First-principles data

ωB97M-V/SMD//B3LYP-D4 run on second intermediate formed when HF with H3O⁺ cleaves the Si–N bond of the silicon nitride cluster model Si(NHSiH3)(OH)2–NHSiH3 in water, 3 further explicit waters, etchant at 1 mol/L, its parts already together, associative path; at this point: adduct finished: WBI of the newly formed Si–F bond = 0.48